Crystal & Space group & Case & Method & Directional harmonic mean hole mass ⟨1/m$_h$*⟩⁻¹ [m_e] \\
\hline
monoclinic ordered WSe$_{0.5}$Te$_{1.5}$ & No. 12 & 2D sheet, 2-layer slab & GLLB-SC & 0.418 \\